Calculated properties

Within HSE06, the (11-20) surface of Cs2PtF6 (space group P-3m1, no. 164) (9.3 Å film) is found to have an ionization potential of 7.61 eV.